Calculations on an O atom (bonded to 1 In and 2 Ga; 2.87 Å from the defect) at interstitial H (charge +1; as a hydroxyl; nearest metals Ga at 2.4 Å, In at 2.8 Å, Ga at 2.8 Å, Ga at 3.0 Å and In at 3.1 Å) in non-crystalline In–Ga–Zn oxide with [In]:[Ga]:[Zn] = 1:4:1 with HSE06 on r2SCAN geometries (remark: such values missed their lab check; a learned potential made the glass) yield a ¹⁷O NMR quadrupolar coupling parameter C_Q of 5.69 MHz.

With r2SCAN+rVV10, we obtain for the etch step (*Si)SiCl3 → *SiCl + SiCl2(g) (SiCl2 leaving; once the site has reacted with 2 Cl2) on Si0.5Ge0.5(100)-(2×1), with one Cl on each dimer atom (at the Si that starts bonded to Cl at 2.05, Cl at 2.05, Cl at 2.06 and Si at 2.46 Å, whose 2.06 Å bond breaks, whose 2.46 Å bond breaks, 1.22 nm² cell) (remark: includes the strain of a crowded layer; may include the relief of strain in an etched pit; one random arrangement of the alloy) a zero-point contribution to the reaction energy, to separated products of -0.06 eV.

With ωB97M-V/C-PCM//B3LYP-D4, we obtain for aqueous-phase scission of the niobium–oxygen bond in NbO(OH)2-ONbO(OH)2 (a molecular model for Nb2O5) by the OH⁻ ion (3 additional explicit water molecules, 1 M etchant, hydrolysis) (remark: this method missed its lab check; the change with temperature is unreliable; rough, as its top isn't a saddle; the metal has fewer neighbors than in many solids, so may react far more easily than its film; the metal may hold too few waters; ωB97M-V's barriers on metals are below measured ones; forms with a further bridge, which can be much lower, were left out) a log10 of the reaction rate per bond in 1/s from the Eyring equation at 80 °C with 1 M etchant of 9.0.

With LAK on r2SCAN geometries, we obtain for an O atom (bonded to 3 In; 3.13 Å from the defect) at an O vacancy (charge +2; the missing O was bonded to 3 In; nearest metals In at 2.2 Å, In at 2.5 Å, In at 3.1 Å, Ga at 3.5 Å and In at 3.5 Å) in non-crystalline In–Ga–Zn oxide with [In]:[Ga]:[Zn] = 3:1:1 (remark: such values missed their lab check; a learned potential made the glass) a ¹⁷O NMR quadrupolar coupling parameter C_Q of 2.77 MHz.

With r²SCAN, we obtain for an O atom (bonded to 4 In; 2.95 Å from the defect) at an O vacancy holding two H (charge +2; as one H on metal and a hydroxyl; the missing O was bonded to 2 In and 2 Zn; nearest metals Zn at 1.9 Å, In at 2.1 Å, Zn at 2.6 Å, In at 3.0 Å and In at 3.6 Å) in indium zinc oxide (amorphous, 1 In per 1 Zn) (remark: not checked against measurements; a learned potential made the glass; without the cell's charged background, about 0.2 eV higher per unit of positive charge; with the core hole its sign may differ) an O 1s binding energy shift in the initial-state approximation, relative to the O mean in the pristine film of -0.23 eV and an O 1s binding energy shift without final-state effects, relative to the same atom in the absence of the defect of -0.06 eV.

Calculations on gaseous Co(acac)(C4H6) (name: (acetylacetonato)(butadiene)cobalt) with ωB97M-V//ωB97X-D3(BJ) (remark: not checked against measurements; spin-contaminated) yield an ionization energy without geometry relaxation of 7.11 eV.

Calculations on the fluorine-vacancy pair (F$_{O}$–V$_{O}$) in bixbyite Sc$_2$O$_3$ (charge -3, atom: Sc with 4 O at 2.06 to 2.19 Å and 1 F at 2.53 Å, 2.0 Å from the defect) with r2SCAN ΔSCF (remark: such values missed their lab check, which had only other elements) yield an initial-state contribution to the Sc 2p core-level shift relative to the same site in the perfect crystal of -1.48 eV.

With RPBE ΔSCF on r2SCAN+rVV10 geometries, we obtain for a C atom (in C9H21O3Ti; bonded to 3 H and C; one of 6 alike) of the adsorbed product of the step Ti(OiPr)4 → Ti(OiPr)3* + OiPr* on bare (100) face of TiN (adsorbate coverage of 0.86 per nm²) (remark: not checked against measurements; not fully relaxed in its magnetic state; the product may have lower forms; the hole is probably overscreened in this small cell) a core-level C 1s binding-energy shift (relative to C bonded to 3 H and C in gaseous Ti(OiPr)4, after adding the adsorbate-free surface's work function) of -1.36 eV.